Calculated properties

[r2SCAN] Ce4N4Te3 (Amm2): calculated Kane energy of the transition across the least direct gap = 0.34 eV, calculated height of the onset of absorption above the band gap = 0.03 eV
[r2SCAN+U] LiTiO2 (Fddd): volume = 9.1 Å³ per atom
[r2SCAN] HfSeS (P21/m): density = 6.33 g/cm³, energy above competing phases = 0 meV/atom, cohesive energy = 5.63 eV/atom
[HSE06] SrCO3 (R3m): calculated band gap = 6.34 eV
[r2SCAN] Zr3Ti3WSb2 (P-62m): calculated band gap = 0.00 eV
[r2SCAN+rVV10] LaBiO2Te (Cmcm): volume = 21.0 Å³ per atom
[HSE06] HgAsO3 (P-31m): calculated least direct gap = 2.86 eV, calculated band gap with spin-orbit coupling = 2.54 eV
[r2SCAN] Re2C (P63/mmc): spin polarisation of the current, negative for the minority spin = 0.0 %, lowest plasma frequency of any direction = 5.10 eV, highest plasma frequency of any direction = 8.07 eV, resistivity times mean free path = 11.0 10⁻¹⁶ Ω m², resistivity times mean free path, along the best axis = 6.7 10⁻¹⁶ Ω m², resistivity times mean free path, along the worst axis = 16.1 10⁻¹⁶ Ω m²
[PBEsol] KCu8Se2 (Cmmm): resistivity at 300 K = 24.8 μΩ cm
[r2SCAN+rVV10] RbHTe (P4/nmm): net magnetic moment = 0.00 μB per atom
[r2SCAN+rVV10] LaFeN2 (I-42d): net magnetic moment = 0.00 μB per atom
[HSE06] RbTaWO6 (Imma): calculated least direct gap = 4.37 eV [experiment: RbTaWO6 (Fd-3m): band gap 3.8 eV (powder)]
[r2SCAN] NbH (Cmme): net magnetic moment = 0.00 μB per atom
[PBE with independent particles and HSE06's gap] Cs3Ag3Sb2 (R-3m), gap: HSE06, wavelength: 589, thickness: 500: electronic permittivity by independent particles = 7.41
[HSE06] ScSbO4 (I41md): volume = 11.8 Å³ per atom
[r2SCAN] Zr2Zn3Ga3 (Fmmm): density = 7.43 g/cm³, energy above competing phases = -12 meV/atom, cohesive energy = 3.55 eV/atom, states at Fermi level = 0.25 per eV per atom
[HSE06] RbCd3V3O11 (P21/c): calculated band gap = 4.58 eV
[r2SCAN+rVV10] Hg3I (Cmmm): formation energy = -0.09 eV per atom
[r2SCAN, for the best-conducting or the mean polarisation] NbPdSi (Pnma) (remark: above a zero of ε1 at 0.77 eV that is too damped to count): energy of the lowest plasmon for the best-conducting or the mean polarisation = 20.52 eV
[r2SCAN] RbKCoH5 (Pmmm): density = 2.60 g/cm³, energy above competing phases = 60 meV/atom, cohesive energy = 2.45 eV/atom
[r2SCAN+rVV10] K2PdI2Br4 (C2/m): net magnetic moment = 0.00 μB per atom
[r2SCAN] Rb2Au2Cd (Immm): volume = 31.1 Å³ per atom
[r2SCAN] RuAs2O6 (P-31m): density = 6.47 g/cm³, energy above competing phases = 108 meV/atom, cohesive energy = 4.35 eV/atom
[r2SCAN+rVV10] SrZnBr4 (I-42m): volume = 30.9 Å³ per atom